Calculations on a Zn atom (bonded to 4 O; 2.10 Å from the defect) at an O vacancy holding one H (charge +1; as H on metal; the missing O was bonded to 1 Ga and 3 Zn; nearest metals Ga at 1.8 Å, Zn at 2.1 Å, Zn at 2.3 Å, Zn at 2.8 Å and Zn at 2.9 Å) in amorphous InGaZnO4 generated with a cooling rate of 270 K/ps with HSE06 on r2SCAN geometries (remark: such values missed their lab check; a learned potential made the glass) yield a quadrupole coupling C_Q of ⁶⁷Zn of 36.5 MHz.